Simulation summary

- Mn₅OsN₂(010) surface (Cmmm): r2SCAN meta-GGA specific surface energy 0.83 J m⁻²
- YNi₂(0001) surface (P6/mmm): r2SCAN meta-GGA specific surface energy 1.74 J m⁻²
- Lu₅MgHf₂N₈(001) surface (C2/m): the study of adsorption in HSE06 (starting from r2SCAN's structures) DFT-HSE06 adsorption energy of atomic oxygen -0.20 eV
- IrPt₃Sb₄ (P-3m1): r2SCAN meta-GGA density 12.78 g/cm³, cohesion energy 4.68 eV per atom, total DOS at the Fermi energy 0.39 per eV per atom
- BiTi₂O₄ (C2/m): r2SCAN meta-GGA net spin moment 0.01 μ_B/atom
- LiMnPd14S16 (P1): r2SCAN meta-GGA shear modulus of elasticity 29 GPa, E 80 GPa
- Sc4AsSe3 (I4/mmm): r2SCAN+rVV10 formation energy -1.82 eV per atom
- zinc(II) chloride (P4₂/nmc): r2SCAN meta-GGA density 3.02 g/cm³, cohesion energy 2.74 eV per atom [observed: density 3.09 g/cm³ (β, calculated from lattice parameters); ZnCl2 (phase not stated): cohesive energy 2.73 eV per atom (heats of formation)]
- CaBi₂O₆ (Pnma): HSE06 hybrid DFT calculated min. direct gap 1.77 eV
- Ag₂ZnF₄ (Fd-3m): HSE06 hybrid DFT calculated min. direct gap 2.94 eV
- NaLiB₁₂C₂ (Imma): r2SCAN meta-GGA bulk modulus B 175 GPa
- NaGaGe (P4/nmm): r2SCAN+rVV10 average volume per atom 21.1 Å3/atom
- Rb₃As₂Br₉ (P-3m1): HSE06 hybrid DFT calculated min. direct gap 2.44 eV
- ScGa₃O₆ (Cm): r2SCAN meta-GGA average volume per atom 11.1 Å3/atom
- calcium silicon nitride(110) surface (I-42d): r2SCAN meta-GGA E_vac − E_VBM 4.56 eV
- Zn₈In₃Ga₅O₂₀ (R3m): r2SCAN meta-GGA shear modulus of elasticity 57 GPa, E 154 GPa